Simulation summary

Formula, System, Theory, Remark, Shortest bond length Ti-N [Å], Longest bond length Ti-N [Å], Bond length Ti-Cl (to the adsorbate) [Å]
bare TiN(100), "surface Ti atom (bonded to 5 N, and to Cl of the adsorbate; 0.1 Å above the adsorbate-free surface's top heavy atom; one of 2 alike) beside the adsorbed product of the step HfCl3* → HfCl2* + Cl* (earlier: HfCl4 dissociates at its bond to Cl), coverage 0.86 per nm²", r2SCAN+rVV10, the product may have lower forms, 2.10, 2.22, 2.31